1. NiCu$_{2}$CsCl$_{8}$ (P-3): r2SCAN+U+rVV10 ΔH$_{f}$ -0.93 eV/atom
2. In$_{2}$Zn$_{2}$Se$_{5}$ (R3m): r2SCAN+rVV10 ΔH$_{f}$ -0.69 eV/atom
3. IrBa$_{5}$Br$_{5}$ (C2/m): r2SCAN+rVV10 ΔH$_{f}$ -1.78 eV/atom
4. Cu$_{3}$Pd$_{12}$Cr (P4/mmm): r2SCAN ΔH$_{f}$ -0.08 eV/atom
5. YRhAg2 (I4/mmm): r2SCAN ΔH$_{f}$ -0.41 eV/atom
6. Cs$_{2}$SO$_{3}$ (P-3m1): r2SCAN ΔH$_{f}$ -1.84 eV/atom [experiment: Cs2SO3 (phase not stated): formation enthalpy = -1134.7 kJ/mol, or -1.9601 eV/atom (single crystal, 298 K)]
7. hexagonal WSi2 (P6222): r2SCAN ΔH$_{f}$ -0.24 eV/atom [experiment: WSi2 (I4/mmm): formation enthalpy = -0.325 eV/atom (298 K)]
8. Al$_{2}$Pd$_{5}$Np (I4/mmm): r2SCAN ΔH$_{f}$ -0.86 eV/atom